We ran DFT (r2SCAN) on tin niobium sulfide (SnNb$_3$S$_6$) (No. 187) (remark: the magnetic order is undecided) and found that its max. atomic moment is 0.46 Bohr magnetons, its saturation magnetic polarisation J$_s$ is 0.06 T, its abs(P(E$_F$)) is 34 % and its energy change from FM to the most stable non-FM ordering is 2 meV per magnetic atom.